Na2AcSbTe4 (space group P2/m), Bi substituting for Te (next to 2 Ac, 3 Na and 1 Sb), 1 in 16 by PBEsol -> substitution energy 2.15 eV
FeRh₂S₄ (space group I4₁/amd), Cl-on-S substitution (Cl(S)), 1 in 16 by PBEsol (remark: doubtful) -> N(E) within ~0.4 eV of E_F 0.547 states/eV per atom, spin polarization near the Fermi level -0.04 %, M_tot per cell 0.309 μ_B, largest local spin magnetic moment μ_spin 1.464 μ_B